Calculated properties

DFT (LDA) run on VWTa₂Ge₂Si₆ (space group I4mm) (remark: doubtful: it includes the strain energy of another functional's geometry) finished: mixing enthalpy with respect to P4mm WTaGeSi₃ and P4mm VTaGeSi₃ = -6.356 meV/atom